First-principles data

Compound, Symmetry, Theory, Average volume per atom [A^3/atom]
TiTaGeC, "P6₃mc, hexagonal", r²SCAN, 13.7